Computed values

Formula & System & Theory & Remark & Result \\
\hline
Ru(CH₂CHCH₂)₂* + O* -> Ru(CH₂CHCH₂)(CH₂CCH₂)* + OH* on Ru (0001) & - & rev-vdW-DF2 & this method missed its lab check; the barrier may be far too high, as the path may not begin at the reactant's lowest pose & activation energy relative to the separately adsorbed reactants 1.90 eV \\
pair of neutral P and Os atoms in vacuum & lowest-energy state found, separate α and β spatial orbitals & scalar-relativistic r²SCAN & - & difference between the numbers of majority- and minority-spin electrons at 0.25 Å 1; difference between the numbers of majority- and minority-spin electrons at 0.3 Å 3; difference between the numbers of majority- and minority-spin electrons at 0.35 Å 3; difference between the numbers of majority- and minority-spin electrons at 0.4 Å 1; difference between the numbers of majority- and minority-spin electrons at 0.45 Å 1; difference between the numbers of majority- and minority-spin electrons at 0.5 Å 1 \\
clean TiN(100) & P atom (bonded to 3 H, and to Ti of the surface) of intact adsorbed PH3, 0.86 nm⁻² coverage & r²SCAN ΔSCF on r²SCAN+rVV10 geometries & its lab check passed, but had no case like this & P 2p3/2 binding energy (referenced to the Fermi level, calibrated to one measured line) 131.82 eV \\
N_O defect in a-In-Ga-Zn-O with a cation ratio of In:Ga:Zn = 2:3:1 & charge 0, with N bonded to Ga at 1.93 Å, In at 2.11 Å, Ga at 2.13 Å & r2SCAN & a learned potential made the glass & Bader charge on that N atom -1.14 e \\